Calculated properties

According to hybrid DFT (HSE06), Nb on the Zr site in ferroelectric orthorhombic ZrO2 (remark: less sure for a partly filled d or f shell; a charge may not be stable; an unsure finite-size correction; the carriers may be the host's own; the host's gap may be too narrow; this method missed its lab check) has a (4-/5-) CTL above the VBM of 5.38 eV and a (4-/5-) CTL below the CBM of 0.15 eV.
At the r2SCAN+rVV10//rev-vdW-DF2 level, SiBrI2 on (110)-oriented tetragonal MoSi2 with a mixed Mo/Si terminating layer (remark: the same calculation in rev-vdW-DF2 missed its lab check; some starts fell apart, so it may be short-lived) shows an E_f (vs. HBr(g), SiH4(g), HI(g), H2(g)) of -4.93 eV.
At the ωB97X-D3(BJ) level, the gas-phase Ru(CO)3 + GeH4 → RuH(GeH3)(CO)3 oxidative addition transition state (singlet channel, step 2 out of 2) shows an imaginary frequency magnitude of 341 cm-1, a length of the additional Ru-H bond between the two reactants of 1.84 angstrom, a Ru-H Mayer bond order (extra bond between the reactants) of 0.40 and a sum of Hirshfeld atomic charges Σq over the fragment from reactant 1 of -0.04 e.
At the HSE06 at r2SCAN's lattice level, a complex of an O-site vacancy and Si on the Al site in θ-Al2O3 (space group C2/m) (charge state +1, 3-fold coordinated O site, C1 symmetry) shows an average distance between the defect Si atom and 3 neighboring O atoms of 1.697 angstrom.
According to DFT (r2SCAN), one impact of a neutral 15 eV Ar atom on initially clean buckled-dimer Si(100)-p(2×2) with 10.2 Cl atoms added per nm² (perpendicular incidence, impact site 0.1 Å from the centre of the largest hollow among the top atoms, path missing Cl (1.1 Å below the top) by 0.29 Å and Si (3.0 Å below the top) by 0.60 Å, slab temperature 0 K) (remark: not checked against measurements; one trajectory, not a mean) has a net impact-induced energy change after slab relaxation, counting departed species at rest and taking the unimpacted slab plus free projectile as zero of 2.65 eV.
At the hybrid DFT (HSE06) level, vanadium (V, which isn't a vacancy) on Si's site in 4H-SiC (space group P63mc) (in its lowest form at each charge) (remark: not checked against measurements) shows a minimum principal component of the elastic dipole tensor for q = 0 (positive = expansive) of 3.3 eV, an intermediate eigenvalue of the elastic dipole tensor in charge state 0 (positive for lattice expansion) of 5.3 eV and a largest principal value of the elastic dipole tensor in charge state 0 (positive for lattice expansion) of 7.6 eV.
According to HSE06-D3(BJ)//r2SCAN+rVV10, the etch step (*N)2(*NH)SiCl + HCl(g) → (*N)(*NH)SiCl2 + *NH (HCl breaking the Si-N back bond (to *N)) on Cl/NH-terminated β-Si3N4(0001) (6.0 Cl/nm², 6.0 NH/nm²) (in-plane cell area of 1.50 nm²) (remark: one edge is a state of the slab's back) has a calculated band gap of the thin slab before the reaction step, including surface states of 4.97 eV, a vacuum-aligned HOMO level of the starting slab of -7.06 eV and a vacuum-referenced lowest unoccupied eigenvalue of the slab prior to the step of -2.09 eV.
At the rev-vdW-DF2 level, the band of the scissor of PH2 bonded to Si (one mode per cell) at the reacting site after the step PH3(g) → PH2* + H* (at the two atoms of one dimer (bare Si and bare Si)) on Si0.25Ge0.75(001)-2×1 (clean) (simulation cell of 2.5 nm²) (remark: the product may have lower forms) shows a harmonic frequency of 1044 cm-1.
According to a collision-limit estimate on ωB97M(2)//PBE0-D3(BJ), the gas-phase reaction Re(CF3)(CO)5 → Re(CO)5 + CF3 (remark: not checked against measurements) has a log10 of the upper-bound first-order rate constant (s⁻¹) in the high-pressure limit at 200 °C of -13.8, a log10 of the upper-bound first-order rate constant (s⁻¹) in the high-pressure limit at 300 °C of -8.0 and a log10 of the upper-bound first-order rate constant (s⁻¹) in the high-pressure limit at 400 °C of -4.0.
According to PBE0-D3(BJ)/SMD//B3LYP-D4, the cleavage by H3PO4 in water of the Si-O bond linking SiH(CH3)2 and OSiH3 in a cluster model of a silylated oxide or low-k film (explicit solvation by 3 extra waters, 1 molar etchant, direct channel, not via an adduct) (remark: this method missed its lab check) has a Gibbs energy change ΔG for forming the prereaction complex from the separated reactants at 25 °C of 20.2 kJ mol⁻¹, a free energy of activation (ΔG‡) measured from the separate reactants for replacing one Si-O bond by a new Si-O bond with 2 hydrogen transfers at 25 °C of 88.7 kJ mol⁻¹ and a Gibbs free energy change from the separated reactants to the product complex at 25 °C of 14.5 kJ mol⁻¹.
At the r2SCAN+rVV10 level, the reaction O-Co(C5H5)* + HCOOH → O-Co(O2CH)* + CpH (co-reactant's ligand exchange; following O-H* + CoCp2 → O-Co(C5H5)* + CpH; the grafted Co is bonded to one O and one OH of the surface) on α-cristobalite SiO2(101) with single silanols (one OH per surface Si) at 4.9 per nm² (surface supercell of 1.63 nm²) (remark: the reference surface isn't in its lowest form) shows a bond distance of the new Co-O bond in the product state of 2.03 angstrom.
At the transition-state theory on r2SCAN+rVV10 level, the reaction Si2H6 → SiH3* + SiH3* (dissociative adsorption) on bare monoclinic HfO2(-111) (1.31 nm² cell) (remark: this method missed its lab check on barriers; a barrierless path may exist; a higher saddle may lie on the way) shows a log10 of the barrier-crossing rate in s⁻¹ per vacant site from the gas phase at 300 °C and 1 Torr of 4.4, a log10 of the barrier-crossing rate in s⁻¹ per vacant site from the gas phase at 400 °C and 1 Torr of 3.9, a log10(kf/s⁻¹) at 100 °C starting from the adsorbed pre-reaction complex of 5.6, a log10(kf/s⁻¹) at 200 °C starting from the adsorbed pre-reaction complex of 7.3, a log10(kf/s⁻¹) at 300 °C starting from the adsorbed pre-reaction complex of 8.5 and a log10(kf/s⁻¹) at 400 °C starting from the adsorbed pre-reaction complex of 9.3.
At the CCSD(T)//ωB97X-D3(BJ) level, the gas-phase protolysis of cyclopentadienylindium(I) with N2H4 to In(NH2NH) + CpH shows an enthalpy change of the reaction at 298 K of 115.9 kJ mol⁻¹.
At the r2SCAN on r2SCAN+rVV10 geometries level, γ-InSe (R3m) with P on 2% of the Se sites (3.4×10²⁰ cm⁻³) (bulk layered crystal, periodic array of neutral dopants, site beside 3 In (in its layer's lower half, along z), at the undoped r2SCAN+rVV10 lattice, site symmetry 3m, no spin-orbit coupling) (remark: the same calculation in HSE06 missed its lab check; another form is close in energy, and other methods may prefer it) shows a calculated band gap change of the undoped host at the same hole concentration in a jellium background of 0.011 eV, an absorption-edge blueshift for the pristine host with as many holes and a uniform compensating background of 0.479 eV, an optical effective mass of the undoped host with the same number of holes in a jellium background of 0.490 m_e and an unscreened Drude plasma frequency of the pure host with equivalent jellium-compensated hole doping of 0.978 eV.
According to ωB97M-V/SMD//B3LYP-D4, the aqueous cleavage of the Al-N bond of Al(NH2)2(NH3)-NHAl(NH2)2(NH3) (a cluster model of AlN) by H2O2 (keeping its O-O bond) (3 added explicit waters, c(etchant) = 1 mol/L, via initial addition of the new group to the metal) (remark: this method missed its lab check; the change with temperature is unreliable; the metal has fewer neighbors than in many solids, so may react far more easily than its film; the metal may hold too few waters; ωB97M-V's barriers on metals are below measured ones; forms with a further bridge, which can be much lower, were left out) has a Gibbs energy of activation at 80 °C taken as the largest increase from the reactants or any preceding minimum on or off the reaction path of 52.3 kJ mol⁻¹ and a lg(k/s⁻¹) per bond from Eyring theory at 80 °C and c(etchant) = 1 mol/L of 5.1.
According to DFT-PBEsol, B diffusion along the Σ13 (510)[001] symmetric tilt grain boundary in bcc W (remark: the same calculation in r2SCAN missed its lab check) has a substitutional B energy relative to the most stable B site there of 2.56 eV and an E(B_i) − E(most stable B state there) of 0.00 eV.